Simulation summary

Calculations on SnP2Se6 [No. 146] with HSE06 hybrid DFT yield a calculated smallest direct band-gap energy Eg,dir of 1.36 eV. Calculations on K2Nb2WO9 (potassium niobium tungsten oxide) [No. 8] with r2SCAN meta-GGA yield a calculated smallest direct band-gap energy Eg,dir of 2.81 eV. With r2SCAN+U, we obtain for MnTiCl4 (manganese titanium chloride) [No. 74] a calculated smallest direct band-gap energy Eg,dir of 2.04 eV. Calculations on KYPdSn intermetallic [No. 216] with HSE06 hybrid DFT yield a calculated smallest direct band-gap energy Eg,dir of 1.23 eV. Calculations on BaAu2Se2 (barium gold selenide) [No. 141] with HSE06 hybrid DFT yield a calculated smallest direct band-gap energy Eg,dir of 2.23 eV. With HSE06 hybrid DFT, we obtain for La2CuAuSe4 (lanthanum copper gold selenide) [No. 28] a calculated smallest direct band-gap energy Eg,dir of 1.72 eV. Calculations on Pb2SnF6 [P4/nmm] with HSE06 hybrid DFT yield a calculated smallest direct band-gap energy Eg,dir of 4.47 eV. Calculations on SrGeIrO6 [P312] with r2SCAN meta-GGA yield a calculated smallest direct band-gap energy Eg,dir of 0.66 eV. With HSE06 hybrid DFT, we obtain for AlHTe [No. 29] a calculated smallest direct band-gap energy Eg,dir of 3.92 eV, a calculated density of 3.16 g cm⁻³ and an energy above the convex hull of competing phases of 31 meV/atom. With HSEsol, we obtain for Rb2BiCuCl6 [I4/m] a calculated smallest direct band-gap energy Eg,dir of 3.23 eV, a calculated density of 4.02 g cm⁻³ and an energy above the convex hull of competing phases of 26 meV/atom. With HSE06 hybrid DFT, we obtain for Cs2CaScI6 (cesium calcium scandium iodide) [No. 194] a calculated smallest direct band-gap energy Eg,dir of 1.36 eV. With r2SCAN+rVV10, we obtain for α-boron oxide [No. 152] a calculated smallest direct band-gap energy Eg,dir of 7.64 eV.